First-principles data

When an In atom (neighbours O at 2.05, 2.09, 2.14, 2.15 and 2.28 Å; nearest metal Zn at 2.83 Å; 4.32 Å from the defect) at an O vacancy (charge +1; the missing O was bonded to 1 In, 1 Ga and 1 Zn; nearest metals In at 2.0 Å, Zn at 2.0 Å, Ga at 2.6 Å, Ga at 3.2 Å and In at 3.8 Å) in melt-quenched amorphous InGaZnO4 (quench rate 3 K/ps) is calculated with r²SCAN (remark: a learned potential made the glass; it may ionize in a larger cell; this form is never the stable one in HSE06), the net s spin on the atom (in its PAW sphere) is 0.004 electrons, the net p spin on the atom (in its PAW sphere) is 0.001 electrons and the net d spin on the atom (in its PAW sphere) is 0.000 electrons.

We ran r²SCAN on C_O–H_i in α-quartz SiO2 [P3_221] (global-minimum configuration found for each charge state) (remark: not checked against measurements) and found that its lowest principal value of the elastic dipole (positive if it expands the crystal) (charge +1, Fermi level at the valence band top) is -1.4 eV, its middle principal value of the elastic dipole (positive if it expands the crystal) (charge +1, Fermi level at the valence band top) is 1.0 eV and its highest principal value of the elastic dipole (positive if it expands the crystal) (charge +1, Fermi level at the valence band top) is 3.5 eV.